Task: estimate the optB86b-vdW result for a bilayer of HfSSe (Se-Hf-S from the bottom) on GaSe in AbbA CbA stacking (sites lettered from the bottom, anions in capitals, strained to a common lattice) (remark: not checked against measurements).
Answer: out-of-plane potential difference (top minus bottom, in vacuum) -22.6 mV, rigid-layer shear mode frequency 15.1 cm-1 and ω_LBM (rigid layers) 26.8 cm-1